Q: What does PBEsol give for the (010) surface of Li2NbO3 (C2/m) (8.8 Å film)?
A: The surface energy γ is 1.71 J/m2.

Q: What does r2SCAN give for the (100) face of calcium silver germanide (CaAg$_{2}$Ge$_{2}$) (No. 139) (4.3 Å film)?
A: The surface energy γ is 0.96 J/m2.

Q: What does r2SCAN give for the NaCNS(110) surface (No. 62) (9.6 Å film)?
A: The calculated minimum direct band gap is 4.043 eV.

Task: estimate the optB88-vdW result for a neutral native S interstitial in indium sulfide (In$_{5}$S$_{8}$) (No. 119) (26-atom cell).
Answer: D(E) averaged from about 0.4 eV below to about 0.4 eV above E$_{F}$ 0.091 states/eV per atom

Task: estimate the HSE06+D3 result for Bi₄STeSe₄ (Cm).
Answer: ΔE$_{mix}$ vs. Cm Bi$_{4}$STe$_{5}$ and Cm Bi$_{4}$SSe$_{5}$ -3.789 meV atom⁻¹

Q: What does r2SCAN give for the (100) face of vanadium tungsten silicide (V$_{2}$WSi$_{2}$) (No. 127) (19.3 Å film)?
A: The E$_{vac}$ − E$_{F}$ is 4.71 eV.

Q: What does optPBE-vdW give for a neutral Pd-on-Pt antisite in PtPd3Ga4 (R3) (32-atom cell)?
A: The D(E) averaged from about 0.4 eV below to about 0.4 eV above E$_{F}$ is 0.272 states/eV per atom.

Q: What does PBEsol+DMFT give for the (100) surface of Fe2CoPt (I-4m2) (3.6 Å film)?
A: The calculated band-gap energy is 0.00 eV.

Q: What does HSEsol give for the (010) face of rubidium silver mercury selenide (RbAgHgSe$_{2}$) (No. 12) (8.8 Å film)?
A: The E$_{vac}$ − E$_{VBM}$ is 4.75 eV.

Task: estimate the LDA result for Pb-site Sb (next to 2 S and 4 Se) in Pb$_{5}$SSe$_{4}$ (No. 87) (1 in 15).
Answer: calculated HOMO-LUMO energy gap ΔE$_{HL}$ 0.000 eV

Q: What does HSE06 give for lutetium chromium oxide (LuCrO$_{4}$) (No. 141)?
A: The largest atomic spin magnetic moment is 0.863 Bohr magnetons.

Q: What does HSE06 give for Al substituting for Zn in Ca3Ni2Zn2Sb4 (P-3m1) (1 in 6)?
A: The energy of substitution is -0.39 eV.